{"compound": "Ir3Sn7", "space_group": "No. 229", "system": "(110) slab", "method": "r2SCAN", "surface energy σ [J m⁻²]": 0.84}
{"compound": "Er2GaAl3", "space_group": "R-3m", "system": "(11-23) surface", "method": "r2SCAN", "surface energy σ [J m⁻²]": 1.42}
{"compound": "Bi3TeS6", "space_group": "No. 11", "system": "(001) slab", "method": "LDA", "surface energy σ [J m⁻²]": 0.27}
{"compound": "MgWRu2", "space_group": "No. 225", "system": "(111) slab", "method": "r2SCAN", "surface energy σ [J m⁻²]": 2.96}
{"compound": "Ti6MoRh5", "space_group": "No. 65", "system": "(100) slab", "method": "r2SCAN", "surface energy σ [J m⁻²]": 2.09}
{"compound": "NaGeSbO5", "space_group": "No. 15", "system": "(100) slab", "method": "r2SCAN", "surface energy σ [J m⁻²]": 1.16}
{"compound": "SrCaCrNbO6", "space_group": "No. 7", "system": "(111) slab", "method": "PBEsol", "surface energy σ [J m⁻²]": 1.38}
{"compound": "AgCuHgSnTe4", "space_group": "I-4", "system": "(112) surface", "method": "r2SCAN", "surface energy σ [J m⁻²]": 0.32}